At the r²SCAN+rVV10 level, the band of the torsion of OH bonded to Si (the lower in wavenumber of 2 such; one mode per cell) at the reacting site after the step O-H* + HfCl4 → O-HfCl3* + HCl on amorphous SiO$_2$ surface carrying 4.1 × 10¹⁴ OH/cm² (cell area 1.5 nm²) (remark: not checked against measurements; one small patch, and a learned potential made the glass; the product may have lower forms; less sure, as it couples to atoms that were held) shows a surface-normal component of the infrared intensity per cell of 0.0 km/mol. According to DFT-PBEsol, the band of the scissor of GeH2 bonded to two Si (one mode per cell) at the reacting site before the step H* + H* → H2(g) (with one atom from each of two neighbouring top atoms that aren't dimerised (SiH-H and GeH-H); each site atom also has an outer H) on Si(001)-(2×1) surface covered with adsorbed hydrogen (cell area 2.4 nm²) (remark: not checked against measurements; rough, from few k-points) has an absolute IR intensity A per cell (E ∥ surface, both directions summed) of 13 km/mol.